## MgScZr$_2$(110) surface (P4mm, tetragonal), 6.7 Å thick film
DFT-HSE06 results
calculated E$_g$: 0.00 eV

## BRu, (11$\bar{2}$0)-oriented slab, ≈7-Å-thick layer
DFT (LDA) results
calculated E$_g$: 0.00 eV